Crystal; Symmetry; System; Theory; Remark; Highest zone-center phonon frequency [cm⁻¹]
PtAl; Pm-3m, cubic; same cell size and shape as CoAl; MACE-MPA-0 (machine-learned potential); without LO-TO splitting; 379